| Compound | Space group | Case | Theory | Result |
|---|---|---|---|---|
| MnPdNiAu | I-4m2 | silver at the nickel position, 1 out of 8 | AM05 | density of states within about 0.4 eV of the Fermi energy 0.867 states/eV per atom; near-EF spin polarization 0.03 %; maximum atom-resolved spin moment 3.700 Bohr magnetons |
| Y3Zn9Al2 | C2/m | - | DFT-LDA | density of states within about 0.4 eV of the Fermi energy 0.474 states/eV per atom |
| Sc5SbSe4 | C2/m | - | HSE06 hybrid DFT | density of states within about 0.4 eV of the Fermi energy 0.446 states/eV per atom |
| TaNb5C3 | R3 | Mo substituting for Ta, 1 in 4 | r2SCAN meta-GGA | density of states within about 0.4 eV of the Fermi energy 0.382 states/eV per atom |
| Ni2Zn3Ge | Fd-3m | platinum at the nickel position, 1 out of 8 | r2SCAN meta-GGA | density of states within about 0.4 eV of the Fermi energy 0.321 states/eV per atom |
| La2Pd5Zn2 | P4/mmm | neutral Zn interstitial, 36-atom cell | HSEsol | density of states within about 0.4 eV of the Fermi energy 0.348 states/eV per atom |
| TaB | Cmcm | - | HSE06 hybrid DFT | density of states within about 0.4 eV of the Fermi energy 0.175 states/eV per atom |
| Hf4Mn | I4/m | - | r2SCAN meta-GGA | density of states within about 0.4 eV of the Fermi energy 0.900 states/eV per atom |
| Ge9Si2C | P3m1 | tin at the silicon position (site 2 of 2), 1 out of 6 | PBEsol+D3(BJ) | density of states within about 0.4 eV of the Fermi energy 0.110 states/eV per atom |
| ZrCo3B2 | P6/mmm | - | OFR2 | density of states within about 0.4 eV of the Fermi energy 0.529 states/eV per atom |
| TaNb4VC3 | P3m1 | Ge substituting for C (next to 3 Nb and 3 V), 1 in 12 | TM | density of states within about 0.4 eV of the Fermi energy 0.574 states/eV per atom |
| Ti4WAl2C3 | R3m | neutral aluminum on the tungsten site, 40-site supercell | HSE06 hybrid DFT | density of states within about 0.4 eV of the Fermi energy 0.263 states/eV per atom |
| ordered ZrTa0.5Nb0.5N2 | P3m1 | - | r2SCAN meta-GGA | density of states within about 0.4 eV of the Fermi energy 0.282 states/eV per atom |
| Nb6CuP2 | P-62m | - | GGA-PBEsol | density of states within about 0.4 eV of the Fermi energy 0.755 states/eV per atom; modulus of rigidity (Hill average) 54.70 GPa; modulus of elasticity (Hill average) 150.9 GPa; C11 271.2 GPa; C12 218.7 GPa; C13 149.9 GPa |
| Ti2NbPd9 | P4/mmm | neutral palladium vacancy (site 4 of 4), 48-site supercell | r2SCAN meta-GGA | density of states within about 0.4 eV of the Fermi energy 1.006 states/eV per atom |
| TiW | R3 | - | HSE06 hybrid DFT | density of states within about 0.4 eV of the Fermi energy 0.585 states/eV per atom |